Simulation summary

HSE06 with r2SCAN's spin-orbit shift predicts that BiOCl on Sb2Te3 has a theoretical lower sheet's gap of 0.718 eV and a theoretical upper sheet's gap of 3.51 eV. r2SCAN+rVV10 with HSE06 band edges predicts that tetragonal YPO₄(100) grown on tetragonal SnO₂(101), fit 2 has a valence offset (film less substrate) of -0.560 eV and a conduction offset (film less substrate) of 4.46 eV.